First-principles data

## delafossite PdCoO2 [#166]
OFR2 results
density of states within about 0.2 eV of the Fermi level: 0.163 states/eV per atom
mean Fermi velocity: 5.202 10⁵ m/s

## orthorhombic ruthenium diboride, +2.25% shear strain between [001] and [100]
HISS results
remark: without LO-TO splitting
highest zone-center phonon: 878 cm⁻¹

## orthorhombic La2YSc [#47]
DFT-r2SCAN results
density of states within about 0.2 eV of the Fermi level: 1.067 states/eV per atom
mean Fermi velocity: 3.349 10⁵ m/s
Drude plasma energy (mean over directions): 3.750 eV
resistivity times mean free path, ρλ (mean over directions): 15.66 10⁻¹⁶ Ω m²

## tetragonal FePtNi [#107]
DFT-r2SCAN results
volume: 13 Å³ per atom